Simulation summary

1. SiO₂ on polar 4H-SiC surfaces, Si atom (bonded to 1 H at 1.48 Å and 3 C at 1.86 to 1.88 Å; bonded to the added H; 0.9 Å into the 4H-SiC from the interface at the Si face (0001) of 4H-SiC) at interstitial H (charge 0; spin moment 1 μB; 0.6 Å into the amorphous SiO2 from the interface at the Si face (0001) of 4H-SiC) in a stack: PBEsol ΔSCF on HSE06 geometries (remark: atoms' shifts narrowly missed their lab check; one small model of the interface; the mean of any spin-split line; the frozen core made Si's shifts 12% too large in test molecules) Si 2p core-level shift relative to the mean binding energy inside defect-free 4H-SiC -0.28 eV